## tetragonal HfCo₈ (I4/mmm, tetragonal)
r2SCAN results
maximum atomic magnetic moment μ_max: 1.79 μB
μ_0M: 1.38 T
magnitude of the spin polarization at the Fermi level: 70 %
energetic preference for ferromagnetism over the lowest-lying alternative ordering: 149.3 meV per magnetic atom

## triclinic Ba₃Si₄B₄O₁₇ (P1, triclinic)
r2SCAN results
formation energy per atom: -3.0 eV/atom

## tetragonal BaRu₂P₂ (I4/mmm, tetragonal)
PBE results
total magnetic moment per atom: 0.0 μB/atom

## rhombohedral ScVCo₄Be₂ (R3̄m, rhombohedral)
PBE results
calculated VBM–CBM gap: 0.0 eV